{"compound": "TaOS", "space_group": "Pmn2₁", "method": "PBEsol", "theoretical density [g/cm3]": 8.310, "average nearest-neighbor distance [Å]": 2.105, "lattice parameter a [Å]": 3.098, "lattice parameter b [Å]": 5.643, "unit-cell edge length c [Å]": 5.234, "S-site bond length averaged over the 3 nearest neighbours [Å]": 2.423}
{"compound": "Cu₂GaAlO₄", "space_group": "P-3m1", "method": "PBE+D3(BJ)", "electron effective mass [mₑ]": 0.53}
{"compound": "WS2", "system": "sheet", "method": "revPBE", "remark": "without LO-TO splitting", "highest optical phonon frequency at Γ [1/cm]": 425}
{"compound": "LaPt5", "space_group": "P6/mmm", "system": "+0.8% uniaxial strain along [1-100]", "method": "PBEsol", "strain energy Es [meV atom⁻¹]": 0.706, "uniaxial tensile stress (negative in compression) [GPa]": 1.595}
{"compound": "PtNiCu₂", "space_group": "R3m", "method": "optB88-vdW", "magnetization M [Bohr magnetons per atom]": 0.09}
{"compound": "LaFeSi", "space_group": "P4/nmm", "system": "+1% uniaxial strain along [110], other dimensions held", "method": "PBE", "calculated band gap [eV]": 0.00}
{"compound": "WS₃", "space_group": "P4/ncc", "method": "SevenNet-l3i5 (machine-learned potential)", "remark": "doubtful: it includes the strain energy of another functional's geometry", "relative energy E_rel (reference: P4/nmm structure) [meV atom⁻¹]": -124.3}
{"compound": "HfZr₂SiO₈", "space_group": "C222", "method": "PBEsol", "atomic volume [Å³ per atom]": 12.6}
{"compound": "ordered Si₁.₅Ge₀.₅C", "space_group": "P3m1", "method": "MACE-MPA-0 (machine-learned potential)", "GH [GPa]": 35.85, "E_Hill [GPa]": 97.32, "elastic modulus C11 [GPa]": 248.0, "elastic modulus C12 [GPa]": 87.25, "elastic modulus C13 [GPa]": 55.49, "elastic modulus C33 [GPa]": 162.0}
{"compound": "TaMo₄", "space_group": "Fmmm", "method": "EAM (force field)", "atomic volume [Å³ per atom]": 16.0}
{"compound": "Co2NiCu", "space_group": "R3m", "system": "+1.6% biaxial strain in the (10-10) plane", "method": "r2SCAN", "magnetization M [Bohr magnetons per atom]": 1.05}
{"compound": "VFe2Al", "space_group": "Fm-3m", "experiment": "a = 5.762 Å (L2_1)", "method": "PBEsol", "lattice parameter a [Å]": 5.639, "theoretical density [g/cm3]": 7.022, "average nearest-neighbor distance [Å]": 2.442, "shortest Al nearest-neighbour distance [Å]": 2.442, "distance from aluminum to the furthest atom in its first coordination sphere [Å]": 2.442}
{"compound": "body-centered tetragonal ZnO", "experiment": "ZnO (zincite, P63mc): formation enthalpy -348.3 kJ/mol, or -1.805 eV/atom (298 K)", "method": "SCAN", "remark": "doubtful: it includes the strain energy of another functional's geometry", "formation enthalpy [eV atom⁻¹]": -1.62}
{"compound": "Ti₂TaNbRu₄", "space_group": "P4/mmm", "method": "PBEsol", "lattice parameter a [Å]": 4.375, "unit-cell edge length c [Å]": 6.197, "theoretical density [g/cm3]": 10.83, "average nearest-neighbor distance [Å]": 2.678, "shortest Ru nearest-neighbour distance [Å]": 2.675, "distance from ruthenium to the furthest atom in its first coordination sphere [Å]": 2.687}
{"compound": "Sr₃PBi", "space_group": "Pm-3m", "method": "PBEsol", "speed of sound (longitudinal, polycrystalline) [km s⁻¹]": 3.770, "polycrystalline transverse sound velocity [km s⁻¹]": 2.268, "Debye temperature from elastic constants [K]": 223.9}
{"compound": "cubic BaTiO₃", "system": "+2% uniaxial strain along [001]", "experiment": "unstrained BaTiO3 (phase not stated): electron mass 10 m_e (smallest effective mass, slightly oxygen-deficient)", "method": "PBE", "electron effective mass [mₑ]": 0.62}